Computed values

r2SCAN with semicore states gives an O atom (bonded to 1 In and 2 Ga at 1.83 to 2.14 Å) in amorphous InGaZnO4 of low density (5.53 g/cm³) (defect-free, quenched sample 5) (remark: such values missed their lab check; a learned potential made the glass) a quadrupole coupling C_Q of ¹⁷O of 5.32 MHz.